Calculated properties

C₁₄H₁₄BrN (#2); r2SCAN+rVV10; calculated min. direct gap: 3.51 eV